{"compound": "AlIn5P6", "space_group": "P3m1, No. 156", "method": "PET-MAD-S 1.6 (machine-learned potential)", "arithmetic mean of the Voigt and Reuss shear moduli [GPa]": 32.57, "Hill-averaged Young's modulus [GPa]": 84.17, "C11 [GPa]": 113.5, "C12 [GPa]": 51.08, "C13 [GPa]": 34.87, "C33 [GPa]": 138.8}
{"compound": "In5GaP6", "space_group": "P3m1", "method": "GFN1-xTB (tight binding)", "arithmetic mean of the Voigt and Reuss shear moduli [GPa]": 27.11, "Hill-averaged Young's modulus [GPa]": 71.92, "C11 [GPa]": 107.8, "C12 [GPa]": 50.06, "C13 [GPa]": 46.04, "C33 [GPa]": 121.5}
{"compound": "B3 OZn", "method": "PET-MAD-S 1.6+D3(BJ) (machine-learned potential)", "arithmetic mean of the Voigt and Reuss shear moduli [GPa]": 38.32, "Hill-averaged Young's modulus [GPa]": 105.9, "C11 [GPa]": 172.3, "C12 [GPa]": 138.8, "C44 [GPa]": 65.96, "experiment": "OZn (hexagonal, P63mc): Young's modulus 122 GPa (293 K, polycrystal average from single-crystal data); OZn (zincite, P63mc): shear modulus 46.3 GPa (single crystal, 298 K, constant electric field)"}
{"compound": "In2AlAs3", "space_group": "P3m1", "method": "r²SCAN", "arithmetic mean of the Voigt and Reuss shear moduli [GPa]": 33.16, "Hill-averaged Young's modulus [GPa]": 84.65, "C11 [GPa]": 113.2, "C12 [GPa]": 40.56, "C13 [GPa]": 34.02}